Task: estimate the DFT-HSE06 result for Tl2Ba4O6(CO3) (No. 8).
Answer: calculated band gap E_g 2.7 eV

Q: What does r²SCAN+U give for CuTi(PO4)2 (No. 11)?
A: The Ti quadrupolar coupling constant C_Q (absolute value) is 37.7 MHz and the highest nuclear quadrupole resonance frequency of titanium is 7.93 MHz.

Task: estimate the DFT-r2SCAN result for Fe3Co3Ni2 (No. 71).
Answer: DOS(E_F) 0.43 per eV per atom

Task: estimate the DFT-r2SCAN result for HfS (No. 194).
Answer: Hf–S nearest-neighbor distance 2.61 Å

Q: What does DFT-HSE06 give for Ca2Fe2O7 (No. 227)?
A: The calculated spin-resolved band gap (one channel) is 1.59 eV.

Q: What does DFT-HSE06 give for Tl2PbO4 (No. 227)?
A: The calculated band gap E_g is 2.1 eV.

Task: estimate the DFT-r2SCAN result for double perovskite La2MgIrO6.
Answer: elastic tensor component C46 5.2 GPa

Q: What does r²SCAN+rVV10 give for Tl2SrTe2 (No. 166)?
A: The calculated spin-orbit-corrected direct band-gap energy is 1.23 eV.

Task: estimate the DFT-r2SCAN result for Y5Ir4Pd (No. 123).
Answer: unscreened Drude ħω_p 4.23 eV, smallest principal value of unscreened ħω_p 3.66 eV, energy of the lowest plasmon mode 11.31 eV, localized surface plasmon resonance quality factor −ε_1/ε_2 at 633 nm 0.85, opaque-surface solar absorptance α_sol 37 % and visible transmittance T_vis at a film thickness of 10 nm 45 %

Task: estimate the r²SCAN+rVV10 result for Rb4FeS4 (No. 137).
Answer: ⟨V_Bader⟩(Rb) 29.4 Å3, ⟨V_Bader⟩(Fe) 10.8 Å3 and ⟨V_Bader⟩(S) 37.9 Å3

Task: estimate the DFT-r2SCAN result for La2MgGa7 (No. 115).
Answer: principal EFG component V_zz at the La site 5.39 ×10²¹ V/m², lanthanum electric field gradient (EFG) asymmetry parameter 0.66, La quadrupolar coupling constant C_Q (absolute value) 26.9 MHz, highest nuclear quadrupole resonance frequency of lanthanum 5.49 MHz, principal EFG component V_zz at the Mg site -1.49 ×10²¹ V/m² and magnesium electric field gradient (EFG) asymmetry parameter 0.00

Task: estimate the DFT-r2SCAN result for MnNi2Au (No. 123).
Answer: interband imaginary permittivity ε″ at 0.5 eV 46, interband imaginary permittivity ε″ at 0.75 eV 20, interband imaginary permittivity ε″ at 1 eV 20, interband imaginary permittivity ε″ at 1.25 eV 19, interband imaginary permittivity ε″ at 1.5 eV 20 and interband imaginary permittivity ε″ at 2 eV 31

Q: What does DFT-r2SCAN give for Sc2Mo4Al3C3 (Cmcm)?
A: The ρλ along the worst axis is 28.9 ×10⁻¹⁶ Ω m².

Q: What does DFT-HSE06 give for BaMn3(PO4)3 (Imma)?
A: The calculated minimum direct energy gap is 1.37 eV.

Q: What does DFT-HSE06 give for CoSO4 (F-43m)?
A: The size of the largest magnetic moment inside any cobalt atomic sphere is 2.57 Bohr magnetons.
Experimentally, CoSO4 (β, Pnma) has an ordered moment of 3.8 μB (for Co, 4.2 K).

Task: estimate the r²SCAN+rVV10 result for KNF5 (No. 12).
Answer: average volume per atom 15 A^3/atom

Q: What does DFT-r2SCAN give for scheelite LiErF4?
A: The electron density-of-states effective mass is 0.59 m0, the CB effective density of states at 300 K is 1.1e+19 cm^-3, the gap to the next-higher conduction band is 0.53 eV, the hole effective mass m_h* is 9.6 m0, the valence band DOS mass is 21 m0 and the effective valence band density of states (300 K) is 2.5e+21 cm^-3.

Q: What does r²SCAN+rVV10 give for Tl2MnSnSe4 (No. 121)?
A: The average manganese spin moment with its induced spin polarisation included is 5 Bohr magnetons.

Task: estimate the DFT-r2SCAN result for Zr8C4O3 (No. 12).
Answer: plasma frequency 3.28 eV, RMS Fermi velocity 3.96 ×10⁵ m/s, bulk resistivity × electron mean free path 19.8 ×10⁻¹⁶ Ω m², minimum unscreened plasma frequency 2.76 eV, Drude plasma energy (maximum over directions) 3.61 eV and resistivity × MFP along the best axis 17.3 ×10⁻¹⁶ Ω m²

Task: estimate the DFT-r2SCAN result for Ca2ZnSn2 (No. 12).
Answer: ⟨V_Bader⟩(Ca) 15.8 Å3, ⟨V_Bader⟩(Zn) 21.9 Å3 and ⟨V_Bader⟩(Sn) 39.4 Å3

Q: What does DFT-r2SCAN give for PuNiP (P63/mmc)?
A: The calculated band gap E_g is 0.0 eV.

Task: estimate the DFT-r2SCAN result for cryolite-type K3YF6 (No. 14).
Answer: K 3p PDOS per atom integrated over occupied states 6.0, centroid of the occupied K 3p PDOS (E_VBM = 0) -9.21 eV, Y 4d PDOS per atom integrated over occupied states 1.0, centroid of the occupied Y 4d PDOS (E_VBM = 0) -1.19 eV, F 2p PDOS per atom integrated over occupied states 5.7 and centroid of the occupied F 2p PDOS (E_VBM = 0) -0.59 eV

Task: estimate the DFT-r2SCAN result for Cs2W3O9(TeO3) (No. 173).
Answer: r2SCAN E_g w/o SOC 3.20 eV

Q: What does r²SCAN+rVV10 give for C15H14F3N3O3 (No. 2)?
A: The average volume per atom is 10 A^3/atom.